Task: estimate the LAK on r2SCAN geometries result for an O atom (bonded to 4 In; 3.62 Å from the defect) at an O vacancy holding one H (charge -1; as H on metal; the missing O was bonded to 4 In; nearest metals In at 1.7 Å, In at 2.3 Å, In at 2.4 Å, In at 2.7 Å and In at 3.2 Å) in In-Ga-O in the amorphous phase (In:Ga at. ratio 3:1) (remark: such values missed their lab check; a learned potential made the glass; it may ionize in a larger cell; metals trap two of the electrons, and in HSE06 such forms are almost never as stable as charge +1).
Answer: ¹⁷O NMR quadrupolar coupling parameter C_Q 2.56 MHz

Q: What does RPBE//rev-vdW-DF2 give for AlBr2(ads) → AlBr(ads) + Br(ads) on the Mo(110) surface (remark: this method puts whole depositions too far uphill)?
A: The ΔE of reaction with adsorbates at infinite separation is -0.87 eV.

Q: What does r2SCAN-D4/SMD//B3LYP-D4 give for OH⁻ attack, with N(CH3)4⁺, on the Si-Si bond of SiH-Si in water, at a corner site of a ten-atom Si cluster capped with H that models a Si(111) surface (3 further explicit waters, etchant at 1 mol/L, its parts already together, associative path) (remark: this method missed its lab check)?
A: The maximum Gibbs energy rise from the reactants or any minimum to a later transition state at 25 °C is 52.8 kJ/mol and the per-bond log10 TST rate (rate in s⁻¹) for 1 M preassociated etchant at T = 25 °C is 3.5.

Q: What does r²SCAN give for an O atom (bonded to 1 Si at 1.62 Å and 1 Ru at 1.98 Å with an angle of 117°; 3.2 Å from the defect's centre; 1.9 Å into the amorphous SiO2 from the electrode's outer plane) at Si on Ru's site (in the electrode's outer plane) in a stack of amorphous SiO2 between Ru(0001) electrodes with 1.1 more O per nm² (remark: one small model of the interface)?
A: The ground-state Bader charge of O is -1.39 e and the screening charge (electrons gained) on the core-hole atom in bands within roughly 1 eV of EF is -0.04.

Task: estimate the B3LYP-D4/C-PCM result for the second transition state in the aqueous cleavage of the Si-O bond of Si(CH3)2-O in the ring Si(CH3)2O(SiH2O) (a cluster model of a low-k organosilicate) by H3PO4 (3 further explicit waters, etchant at 1 mol/L, associative path; at this point: 2 H transfers).
Answer: Si–O distance to the leaving group 1.829 angstrom and modulus of the imaginary frequency ωi 356 cm^-1

Q: What does HSE give for a missing Si atom near the Al2O3/4H-SiC(0001) interface (0.8 Å into the 4H-SiC from interface 1, the Si face, (0001), of 4H-SiC against Al2O3, at a site bonded to 3 C + 1 O, Fermi level at the VBM of 4H-SiC, against Si) (remark: one site in one model; includes a wider rearrangement of the stack; a broken-symmetry spin state; not checked against measurements)?
A: The E_f (q = -1) is 9.74 eV.

Q: What does DD-r2SCAN give for the magnesium–lithium complex (Mg_{Si}–Li_{i}) in quartz (silica) (P3221) (net spin 1 μB at charge 0 and 0 μB at charge -1)?
A: The total mass-weighted distortion ΔQ (0/-1) is 2.14 amu^½ Å and the maximum atomic displacement between charge states 0 and -1 is 0.19 angstrom.

Q: What does HSE06-D3(BJ)//r2SCAN+rVV10 give for the etch step *Zr + *OH + HF(g) + NH3(g) → *Zr-F + H2O(g) + NH3(g) (HF turning OH into H2O, with NH3 as the proton's relay) on hydroxylated m-ZrO2(-111), 2.3 terminal OH, 2.3 bridging OH and 2.3 H2O nm⁻² (1.33 nm² cell)?
A: The calculated E_gap (thin slab, incl. surface states, before reaction) is 5.58 eV, the highest occupied level of the slab relative to the vacuum level before reaction is -7.37 eV, the E_LUMO − E_vac of the slab before reaction is -1.79 eV, the calculated band gap Eg of the thin slab after reaction (surface states included, any gas-phase product removed) is 5.55 eV, the E_HOMO of the reacted slab (E_vac = 0, any gas product removed) is -7.33 eV and the vacuum-aligned lowest unoccupied level of the product slab, free of gaseous products is -1.78 eV.

Q: What does r2SCAN on r2SCAN+rVV10 geometries give for a surface S atom (bonded to H and Zn; accepting an H bond from O, donating an H bond to S; 0.1 Å above the adsorbate-free surface's top heavy atom) beside reacted O3 (split into HO2 (with H from the slab, on S) and HOS (with SH from the slab, on Zn)) on zinc-blende ZnS(110) with one H2S per top-layer Zn, one third dissociated to SH + H (coverage 0.82 per nm²) (remark: the surface is metastable, as it has a lower form; other products may be lower)?
A: The ground-state Bader charge of S is -0.51 e and the Bader charge on S in the core-hole state, including the charge of the hole is -0.32 e.

Task: estimate the LC-ωPBE-D3(BJ)/SMD//B3LYP-D4 result for the reaction of aqueous HF with Ge(GeH3)(SiH3)2-H (a cluster model of SiGe) that breaks the Ge-H bond (3 further explicit waters, etchant at 1 mol/L, direct path with no adduct) (remark: this method missed its lab check; ωB97M-V's barriers for Ge and SiGe are far above those from measured etch rates).
Answer: maximum Gibbs energy rise from the reactants or any minimum to a later transition state at 25 °C 151.8 kJ/mol and log10 k (Eyring, per bond, k in s⁻¹, 25 °C, 1 M etchant) -13.8

Task: estimate the RPBE-D3//r2SCAN+rVV10 result for ClF3 adsorbed on OH/H2O-terminated GaN(0001), 3 OH and 1 H2O per 4 top Ga atoms (coverage 0.95 per nm², reacted: split into OFCl (with O from the surface, unbound) and 2 × F (on Ga), 2 Cl-F bonds opened) (remark: not checked against measurements; the slab has an unscreened polarization field; the surface is metastable, as it has a lower form; other products may be lower).
Answer: reactive adsorption energy from the gas (negative if exothermic) -1.98 eV

Q: What does r2SCAN+rVV10 give for wurtzite GaN co-doped with Zn (16.7% of cation sites) and Ge (16.7% of cation sites) (stress-free, one quasi-random Ga32Zn8Ge8N48 cell, uniform polarization reversal through the layered hexagonal structure)?
A: The transition-state volume per cation is 22.24 Å3, the axial ratio c/a at the transition state is 1.421 and the calculated E_gap (at the transition state) is 1.1 eV.

Task: estimate the harmonic transition-state theory on RPBE//rev-vdW-DF2 result for SiH3N(CH3)2* → SiH2N(CH3)2* + H* on F-precovered, Si-terminated NbSi2(10-12) (16.3 F/nm²) (1.53 nm² cell) (remark: the layer has a lower arrangement that the search missed; the surface itself rearranges; the layer rearranges into a higher form than its reference, and a lower one may exist; may include a further rebuilding of the surface; may be too fast, as any rise to the separated fragments isn't counted).
Answer: log10 of the reactive uptake coefficient at 300 °C, excluding site blocking by the layer -17.0

Task: estimate the r2SCAN+rVV10 result for tetragonal (P42/nmc) Hf0.5Zr0.5O2 with Ba on 6.25% of the cation sites and Nb on 12.5% of the cation sites (stress-free, one quasi-random Hf13Zr13Nb4Ba2O64 cell) (remark: the tetragonal cell is distorted, and is tetragonal only on average; the cell is held, and may deform if free).
Answer: effective polar optical phonon frequency 224 cm^-1

Task: estimate the RPBE//r2SCAN+rVV10 result for the reaction Zr* + F* + HCOOH(g) → Zr(HCOO)* + HF(g) at a top Zr atom (originally bonded to 6 F; already out on the surface, 6.4 Å from its lattice site) on F-covered monoclinic ZrO2(-111), 18.0 F atoms/nm² (in a rebuilt form of the surface, 1.33 nm² cell) (remark: not checked against measurements; includes a rearrangement of the surface; the surface has many rebuilt forms, and lower ones may exist; the surface is metastable, as it has a lower form).
Answer: ΔE_uptake of the ligand 1.33 eV

Q: What does r²SCAN give for the beryllium–oxygen complex (Be_{Al}–O_{As}) in zinc-blende aluminum arsenide (F-43m) (charge 0, atom: Al with 1 O at 1.92 Å and 3 As at 2.46 to 2.52 Å, 1.9 Å from the defect)?
A: The ground-state Bader charge of Al is 2.09 e and the change in Al Bader charge relative to the perfect crystal is 0.10 e.

Q: What does r2SCAN on r2SCAN+rVV10 geometries give for reacted RuCp2 (split into C5H5Ru (on Rh) and C5H5 (on Rh)) on clean Rh(111) (coverage 1.01 per nm²) (remark: other products may be lower)?
A: The work function (WF) of the surface with the adsorbed species is 3.88 eV.

Q: What does HSE give for aluminum-site chromium (Cr_{Al}) in wurtzite aluminum nitride (P63mc) (charge +1, spin 1, about C3v symmetry, nucleus: Cr with 4 N at 1.86 to 1.89 Å, part of the defect and with the most spin) (remark: not checked against measurements)?
A: The ⁵³Cr quadrupolar coupling constant CQ is -0.28 MHz.

Task: estimate the ωB97M-V/SMD//B3LYP-D4 with 12 explicit outer waters result for [Pb(C5H7O2)(OH)] in water (trigonal pyramidal, singlet, ligand bound by 2 carbonyl O; ligand, in any protonation state: acetylacetonate).
Answer: total charge on the outer waters from IAO population analysis -0.30 e

Task: estimate the DFT-LDA result for a rutile TiO2 supercell (24 formula units) containing 1 oxygen vacancy and 2 In substituting for Ti (lowest arrangement found, stress-free, space group P1, the ideal rutile cell's axes a ≤ b) (remark: the same calculation in PBEsol on the r2SCAN+rVV10 structure missed its lab check; the rutile cell can't hold a distortion that may lower it).
Answer: ε∞ along a 6.71, high-frequency dielectric constant along b 6.74 and cc component of the high-frequency dielectric tensor ε∞ 7.90

Q: What does r2SCAN ΔSCF give for the O atom (of those within 4 Å) whose 1s level changes most at an O vacancy holding one H (charge -1; with two electrons trapped on metals) in amorphous phase of In-Ga-Zn-O with 1:3:2 cation stoichiometry (remark: not checked against measurements; a learned potential made the glass; without the cell's charged background, about 0.2 eV higher per unit of positive charge; some sites may ionize in a larger cell; some sites aren't minima in HSE06; some sites include a lasting rearrangement of the glass; most sites are probably less stable than at charge +1)?
A: The ΔEB(O 1s) relative to the O average in the defect-free film (mean of the 3 sites coordinated to 1 In, 1 Ga and 1 Zn) is -0.58 eV.

Q: What does r²SCAN give for an O atom (bonded to 1 In and 3 Zn; 3.51 Å from the defect) at an O vacancy (charge +2; the missing O was bonded to 4 Zn; nearest metals Zn at 1.9 Å, Zn at 2.1 Å, Zn at 2.4 Å, Zn at 2.9 Å and Zn at 2.9 Å) in In-Zn-O in the amorphous phase (In:Zn at. ratio 1:3) (remark: such values missed their lab check; a learned potential made the glass)?
A: The ¹⁷O NMR quadrupolar coupling parameter C_Q is -2.44 MHz and the quadrupole asymmetry parameter η is 0.55.

Task: estimate the result of a collision-limit estimate on CCSD(T)//PBE0-D3(BJ) for the gas-phase reaction CuCl → Cu + Cl (remark: not checked against measurements; the program warned about an electronic state).
Answer: upper-limit estimate of log10(k∞ / s⁻¹) at T = 200 °C -25.3, upper-limit estimate of log10(k∞ / s⁻¹) at T = 300 °C -18.3 and upper-limit estimate of log10(k∞ / s⁻¹) at T = 400 °C -13.4

Q: What does r²SCAN give for regular Si-O bond near the a-Hf0.5Zr0.5O2/a-SiO2 interface (1.5 Å into the amorphous SiO2 from interface 1, total charge 0, reaction: Si-O + H2 → Si-H + H-O) (remark: one path at one site in one model; only H's modes are counted; not checked against measurements)?
A: The zero-point energy correction to the forward activation energy, with hydrogen is -0.003 eV, the ZPE correction to Ea,fwd with D in place of H is -0.002 eV, the ΔE_ZPE,rev (H) is -0.130 eV, the ZPE(transition state) − ZPE(final state) for deuterium is -0.092 eV, the zero-point energy of the products minus that of the reactants, with hydrogen is 0.127 eV and the ZPE correction to ΔE_rxn with D in place of H is 0.090 eV.

Task: estimate the r²SCAN result for titanium substituting for silicon with added hydrogen close to the interface between Si4O5N2 and Si(001) (3.1 Å into the Si from interface 1) (remark: one site in one model; shallow levels aren't counted; the passivant doesn't stay bonded at the defect; includes a wider rearrangement of the stack).
Answer: stable charge state q for EF = EV (Si) 1 e and stable charge state with the Fermi level at the conduction band minimum of Si -1 e

Task: estimate the r²SCAN result for iridium oxide (P42/mnm) (rutile-type structure, in shear on (001) along [010], other stresses relaxed) (remark: not checked against measurements; run without spin, though a magnetic state lies lower at the highest stress).
Answer: engineering shear strain γ at the ideal shear strength 35 %

Q: What does optB88-vdW//rev-vdW-DF2 give for cleavage of Ti(CH3)Cl3* into Ti(CH2)Cl3* + H* on an Al3Ti(110) slab terminated by Al and pre-covered by 7.1 CH3 per nm² (1.4 nm² cell) (remark: the same calculation in rev-vdW-DF2 missed its lab check on clean surfaces' barriers; an adsorbed state may be short-lived; the layer has a lower arrangement that the search missed; the layer rearranges into a higher form than its reference, and a lower one may exist; the search may have missed a lower arrangement of the layer; the layer is metastable; a lower path may have been missed)?
A: The intrinsic activation energy of the surface step, from the adsorbed reactant is 2.12 eV.

Task: estimate the rev-vdW-DF2 result for the formation of acac* and Si(CH3)3* from Si(CH3)3(OC(CH3)(CHC(CH3)(O)))* on the (0001) surface of cobalt (acac: acetylacetonate) (remark: not checked against measurements).
Answer: ΔE of reaction with adsorbates at infinite separation 0.06 eV

Q: What does r2SCAN + T-matrix and Boltzmann transport give for zinc-site molybdenum (Mo_{Zn}) in wurtzite zinc oxide (P63mc) (charge +2, 2 unpaired electrons, no free-carrier scattering, 1e20 defects/cm³) (remark: this method missed its lab check on dopants that give free carriers; leaves out scattering by the defect's spin or reorientation; the longest shear waves are probably too slow; rough, as an atom is too loosely held to be harmonic; its structure depends on the supercell's size)?
A: The avg. phonon-defect scattering rate (ΔM only, f = 0.5 THz) is 0.0028 ns⁻¹ and the avg. phonon-defect scattering rate (ΔM only, f = 1 THz) is 0.045 ns⁻¹.

Q: What does DD-r2SCAN give for oxygen-site tellurium (Te_{O}) in alpha-alumina (net spin 1 μB at charge +1 and 0 μB at charge 0)?
A: The (0/+) donor level above the valence band is 4.71 eV and the (0/+) donor level below the conduction band is 5.44 eV.

Q: What does HSE06-D3(BJ)//r2SCAN+rVV10 give for the reaction O-GaEt2* + OH → O-GaEt(OH)* + Et (ligand's substitution by a radical; following O-H* + GaEt3 → O-GaEt2* + C2H6; the grafted Ga is bonded to one O and one OH of the surface) on (010)-oriented β-Ga2O3 with a hydroxylated surface, 5.8 terminal and 5.8 bridge-bonded OH per nm² (1.37 nm² cell) (remark: not checked against measurements; no saddle was found; the path ends above the lowest product, and the step's own rise may be far lower)?
A: The max(Ej − Ei) over all states i and later states j of the reaction path, including the desorbed state is 0.37 eV.

Q: What does r²SCAN give for a Ga atom (bonded to 4 O; 3.58 Å from the defect) at interstitial H (charge -1; as a hydroxyl; nearest metals Ga at 2.4 Å, Ga at 2.8 Å, Zn at 2.8 Å, In at 2.9 Å and In at 3.1 Å) in amorphous phase of In-Ga-Zn-O with 2:3:1 cation stoichiometry (remark: such values missed their lab check; a learned potential made the glass; it may ionize in a larger cell; metals trap two of the electrons, and in HSE06 such forms are almost never as stable as charge +1; includes a lasting rearrangement of the glass)?
A: The quadrupole interaction constant C_Q of the ⁷¹Ga nucleus is -12.8 MHz and the quadrupole asymmetry parameter η is 0.70.